trigonal ditantalum carbide (Ta2C) (P-3m1), Bi incorporated on the Ta sublattice; r2SCAN (remark: not checked against measurements); solution energy (against bulk Bi and bulk Ta) 5.55 eV
O vacancy with added 2 H near the interface of amorphous Al2O3 on SnO(001), 2.7 Å into the SnO from interface 1; r2SCAN+rVV10 (remark: one site in one model; one charge is only metastable; the passivant doesn't stay bonded at the defect; includes a wider rearrangement of the stack; the same calculation in HSE06 missed its lab check); transition level above valence band of SnO (+4/+3) 0.89 eV; transition level above valence band of SnO (+3/+2) -0.57 eV; transition level above valence band of SnO (+2/+1) 0.57 eV; transition level above valence band of SnO (+1/0) 0.56 eV
clean Nb(110) single-crystal surface, ordered monolayer of the phosphonic acid C12H27O3P (R-PO(OH)2 → RPO3H* + ½ H2, R = dodecyl), 3.72 molecules per nm², 2 per cell; r2SCAN+rVV10 on rev-vdW-DF2 geometries (remark: not checked against measurements); reaction energy per molecule (from the uncoated surface and the gas, negative if favourable) -4.30 eV; work function of the uncoated surface 4.68 eV
clean (001) face of TiSi2 in the C54 structure, N atom (bonded to 2 C and Ti; one of 2 alike) of intact adsorbed Ti(NMe2)4, coverage 0.64 per nm²; r2SCAN ΔSCF on r2SCAN+rVV10 geometries (remark: not checked against measurements; the thin slab distorts; the surface is metastable, as it has a lower form; partly dissociated, with a bond stretched by over 18%); core-level N 1s binding-energy shift (relative to N bonded to 2 C and Ti in gaseous Ti(NMe2)4, after adding the adsorbate-free surface's work function) -1.20 eV; initial-state part of the N 1s shift (relative to N bonded to 2 C and Ti in gaseous Ti(NMe2)4, after adding the adsorbate-free surface's work function) 0.77 eV; final-state (screening) part of the N 1s shift (relative to N bonded to 2 C and Ti in gaseous Ti(NMe2)4, after adding the adsorbate-free surface's work function) -1.97 eV